DFT results

DFT (r2SCAN) run on BaHf₂O₅ (space group C2/m, no. 12) finished: net magnetic moment μ = 0.00 μB/atom
r2SCAN+rVV10 run on BiInWSe5 (space group P21/c) finished: net magnetic moment μ = 0.00 μB/atom
r2SCAN+rVV10 run on Ag₂Nb₂S₅ (space group P3̄m1, no. 164) finished: net magnetic moment μ = 0.00 μB/atom
DFT (r2SCAN) run on Mn₇Cu₂Ga₃ (space group Immm, no. 71) finished: net magnetic moment μ = 1.58 μB/atom